When a (1 0 0) slab of Mg₂TiO₄ (magnesium orthotitanate) (Pnma, no. 62) is calculated with r²SCAN, the E_vac − E_VBM is 5.90 eV.
We ran r²SCAN on Zr4Mn3Fe3Ni2 (P-6m2) and found that its density is 7.32 g/cm^3, its signed distance to the hull of all other phases (positive above) is 51 meV/atom, its atomization energy per atom is 4.85 eV atom⁻¹ and its electronic DOS g(EF) is 0.71 per eV per atom.
We ran r²SCAN on La₂TiRuO₆ (P2₁/c, no. 14) and found that its density is 7.01 g/cm^3, its signed distance to the hull of all other phases (positive above) is 67 meV/atom and its atomization energy per atom is 6.65 eV atom⁻¹.
When the Ta₂FeNiGe₂ (1 2 0) surface (Pmn2₁, no. 31) (slab: large) is calculated with BEEF-vdW, on RPBE's structures, the ΔE_ads of H* (DFT, BEEF-vdW) is -0.72 eV.
When GeSiO4 (C2) is calculated with HSE06, the calculated direct band gap is 6.18 eV.
When the (160) surface of Zn3CoSe4 (Pmc21) is calculated with r²SCAN, the surface energy is 0.44 J m⁻².
We ran r²SCAN on RhPt₅Ge₂ (Cm, no. 8) and found that its net magnetization is 0.00 μB/atom.
When Mn2Ir3Pt2 (I4/mmm) is calculated with r²SCAN, the net magnetization is 0.00 μB/atom.
When Ta₃GaGe₅ (C2, no. 5) is calculated with r²SCAN, the rigidity modulus is 121 GPa and the E-modulus is 291 GPa.
When CdTe (cadmium telluride) (Pm3̄n, no. 223) is calculated with r2SCAN+rVV10, the ΔEf is -0.36 eV atom⁻¹. Experimentally, CdTe (sphalerite, F-43m) has a formation enthalpy of -24.3 kcal/mol, or -0.527 eV/atom.
We ran r²SCAN on NbPtAl (Cmcm) and found that its ΔEf is -0.81 eV atom⁻¹.
We ran r2SCAN+rVV10 on Ca5Cd2O7 (R-3m) and found that its rigidity modulus is 70 GPa and its E-modulus is 178 GPa.
We ran a calculation of effective masses (r2SCAN on HSE06's structure, without spin-orbit coupling) on Pb₁₆HgZr₁₅O₄₈ (P1, no. 1) (remark: or more) and found that its electron effective mass in the heaviest direction is 50 mₑ.
When Li₅Zn₂N₃ (R3m, no. 160) is calculated with r²SCAN, the net magnetization is 0.00 μB/atom.
We ran r2SCAN+U on Mn₈AlSi₁₅O₄₀ (P1, no. 1) and found that its bulk modulus is 132 GPa.
We ran r2SCAN+rVV10 on CdBe₃Te₄ (I4̄2m, no. 121) and found that its average volume per atom is 25.1 Å^3/atom.
We ran r²SCAN on Zr₃SbO₈ (P1, no. 1) and found that its calculated direct band gap is 3.02 eV.
When Ti₂CO (R3̄m, no. 166) is calculated with r²SCAN, the bulk modulus is 239 GPa.
When an interstitial He atom (Heᵢ) in Pd₆SiAs (Pmc2₁, no. 26) is calculated with r²SCAN, the He binding energy (one added atom) is -2.44 eV, the effective volume of one added helium atom is 10.0 Å3 and the change in total magnetization of the cell upon insertion of one He atom is 0.00 μ_B.
We ran r²SCAN on W₄Al (R3̄m, no. 166) and found that its density is 16.18 g/cm^3, its atomization energy per atom is 7.10 eV atom⁻¹ and its electronic DOS g(EF) is 0.448 per eV per atom.
When GdSn₂TaV₈O₂₈ (P2₁, no. 4) is calculated with r²SCAN (remark: the magnetic order is undecided), the maximum atomic magnetic moment μ_max is 6.85 μ_B, the Js is 0.12 T and the energy gain of the FM state over the most stable alternative spin configuration is 0.0 meV per magnetic atom.
When YCu₂ScTe₂Se₂ (R3m, no. 160) is calculated with HSE06, the net magnetization is 0.00 μB/atom.
When the TiPdPt₂ (1 1 1) surface (P4/mmm, no. 123) is calculated with r²SCAN, the surface energy is 1.83 J m⁻².
When a neutral Al vacancy defect (VAl) in Y₂Al₂C₃ (C2/m, no. 12) is calculated with r²SCAN, the change in net spin moment caused by a single vacancy is 0.00 μ_B.
When the (110) surface of PtTa7Nb7WO40 (Cm) is calculated with r²SCAN (remark: may be polar), the surface energy is 1.04 J m⁻².
We ran r²SCAN on WPt₃ (P2/m, no. 10) and found that its net magnetization is 0.00 μB/atom.
When NaLa2Y11N13 (P4/mmm) is calculated with r²SCAN, the ΔEf is -1.78 eV atom⁻¹.
We ran the study of doping limits (r2SCAN+rVV10, against HSE06's band edges) on Ba2In2Se5 (Pbca) and found that its p-type doping limit above the VBM is -0.13 eV, its n-type doping limit (E_CBM − EF) is -0.11 eV and its larger of the n-type and p-type doping limits is -0.11 eV.
When KLiBa₂Ge₄Te (P4̄2m, no. 111) is calculated with r2SCAN+rVV10, the density is 4.13 g/cm^3, the signed distance to the hull of all other phases (positive above) is 208 meV/atom and the atomization energy per atom is 3.50 eV atom⁻¹.
We ran PBEsol on La₂Ni₂In (Cmmm, no. 65) and found that its ΔEf is -0.44 eV atom⁻¹.
When SrRuO₄ (I4₁/amd, no. 141) is calculated with r²SCAN, the average volume per atom is 16.6 Å^3/atom.
When Li2Ni2Mo3O12 (C2/c) is calculated with r2SCAN+U, the net magnetization is 0.00 μB/atom.